Simulation summary

## tetragonal Cu₂CdGeTe₄ [I4̄2m, #121], +1.5% shear strain between [110] and [001]
CAM-B3LYP results
calculated band gap: 2.91 eV

## hexagonal MoTaS₂Se₂ [P6̄m2, #187]
rVV10 results
density of states within about 0.2 eV of the Fermi level: 0.476 states/eV per atom

## monoclinic MgBeCd₄S₆ [Cm, #8]
DFT-HSE06 results
electron effective mass: 0.22 m_e

## trigonal ordered Ga₀.₈₇₅Al₀.₁₂₅Se₀.₆₂₅S₀.₃₇₅ [P3m1, #156], +6.75% shear strain between [1-100] and [11-20]
Hartree-Fock results
calculated smallest direct gap: 8.467 eV

## rhombohedral ordered In₀.₆Al₀.₄As [R3̄m, #166]
MS1 results
formation energy: -0.12 eV/atom

## trigonal V₃MnGa₂C₂ [P3m1, #156]
SCAN results
density of states within about 0.4 eV of the Fermi level: 0.455 states/eV per atom
spin polarisation near the Fermi level: -19.47 %
largest spin moment on one atom: 2.853 μB

## CuBC4N4 [P-43m]
DFT-r2SCAN results
calculated band gap: 3.45 eV

## zincblende InN, +4.5% shear strain between [110] and [001]
MS-PBEl results
calculated band gap: 0.00 eV
measured: unstrained InN (zincblende, F-43m): band gap 0.61 eV (direct)

## orthorhombic Nb₂CoSi₃ [Cmmm, #65]
DFT-r2SCAN results
density: 6.517 g/cm³
mean distance to the nearest neighbour: 2.567 Å
lattice constant a: 3.638 Å
lattice constant b: 12.78 Å
lattice constant c: 3.607 Å
mean distance from the Si site to its 12 nearest neighbours: 2.720 Å

## orthorhombic Ba₂TiOS₃ [Immm, #71]
DFT-r2SCAN results
hole mass (harmonic mean over directions): 0.641 m_e
shear modulus (Hill average): 36.00 GPa
Young's modulus (Hill average): 92.66 GPa
Poisson's ratio (Hill average): 0.287
longitudinal speed of sound in a polycrystal: 5.139 km/s

## Ti2Co5NiAl4 [I4/mmm], +1% uniaxial strain along [001]
DFT-HSE06 results
density of states within about 0.4 eV of the Fermi level: 0.453 states/eV per atom
energy relative to the unstrained cell: 1.060 meV/atom
uniaxial stress, positive in tension: 1.732 GPa

## monoclinic ordered In₀.₅Al₀.₅S [Cm, #8]
TM results
remark: doubtful: it includes the strain energy of another functional's geometry
formation energy: -0.79 eV/atom